Calculated properties

At the HSE06 hybrid DFT level, substitutional O neighboring substitutional B in cubic diamond (carbon) (charge -2, spin 1/2, about C1 symmetry, nucleus: C with 4 C at 1.53 to 1.55 Å, 2.33 Å from the atom with the most spin, the lower in isotropic coupling's size of 2 such) shows a ¹³C Fermi contact term a of 41.5 MHz, an anisotropic ¹³C HFC A_aniso (A∥ = A_iso + 2A_aniso) of 3.40 MHz, a net spin within the atom's Voronoi cell of 0.032 electrons, a s-orbital spin population in the atom's PAW sphere of 0.006 electrons and an integrated p spin density inside the atomic PAW sphere of 0.016 electrons.

According to PBEsol on HSE06 geometries, Sc substituting for Si neighboring Mg substituting for Si in 4H-silicon carbide (4H polytype, charge 0, spin 3/2, on the hexagonal site of Si and the quasi-cubic site of Si, about Cs symmetry, nucleus: C with 3 Si at 1.88 to 1.89 Å and 1 Mg at 2.12 Å, 3.55 Å from the atom with the most spin) (remark: the ground state is unsure) has a ¹³C Fermi contact term a of 8.93 MHz, an anisotropic ¹³C HFC A_aniso (A∥ = A_iso + 2A_aniso) of 10.3 MHz and a net spin within the atom's Voronoi cell of 0.360 electrons.